Calculated properties

Task: estimate the MS-PBEl result for Ta8Nb2C5 (space group P-1).
Answer: DOS within ~0.4 eV of EF 0.295 states/eV per atom

Q: What does PBEsol give for a neutral N interstitial in Ti4N (space group Cmmm) (30-atom cell)?
A: The DOS within ~0.4 eV of EF is 0.844 states/eV per atom.

Task: estimate the r2SCAN+SOC result for a substitutional niobium impurity at the vanadium site (site 1 of 2) in Ca1 Sb4 V3 (space group Fmmm) (1/12 substitution).
Answer: DOS within ~0.4 eV of EF 0.746 states/eV per atom

Q: What does PBEsol give for P substituting for Si in La4SiAs2Se (space group P2/m) (12.5% P) (remark: doubtful: the average over energy may be far from the value at the Fermi level itself, and can even change the other way)?
A: The DOS within ~0.4 eV of EF is 0.312 states/eV per atom.